Computed values

Calculations on HfTi2Zn [P4/mmm, tetragonal] with r²SCAN yield a resistivity times mean free path, ρλ (in the basal plane) of 8.796 10⁻¹⁶ Ω m² and a resistivity times mean free path, ρλ (along c) of 20.67 10⁻¹⁶ Ω m².